crystal & system & method & remark & result \\
\hline
O vacancy near the interface of SiO₂ on Si₀.₇₅Ge₀.₂₅(001) strained to Si & 0.7 Å into the amorphous SiO2 from interface 2, at a site bonded to 2 Si & TASK & one site in one model; one charge is only metastable; the same calculation in HSE06 missed its lab check & Fermi level position above the Si₀.₇₅Ge₀.₂₅ VBM where the stable charge state changes between +2 and +1 -0.59 eV; Fermi level position above the Si₀.₇₅Ge₀.₂₅ VBM where the stable charge state changes between +2 and 0 -1.47 eV; Fermi level position above the Si₀.₇₅Ge₀.₂₅ VBM where the stable charge state changes between +1 and 0 -2.35 eV \\
Si vacancy near the interface of HfO2/SiO2 on Si0.75Ge0.25(001) strained to Si & 7.3 Å into the Si0.75Ge0.25 from interface 1, the upper (001) face of Si0.75Ge0.25 against SiO2, at a site bonded to 2 Ge + 2 Si & TASK & one site in one model; one charge is only metastable; a nearby site is lower; a lower state of another sort isn't counted; not converged with the cell's size; the same calculation in HSE06 missed its lab check & Fermi level position above the Si₀.₇₅Ge₀.₂₅ VBM where the stable charge state changes between +2 and +1 -0.57 eV; Fermi level position above the Si₀.₇₅Ge₀.₂₅ VBM where the stable charge state changes between +1 and 0 -0.18 eV \\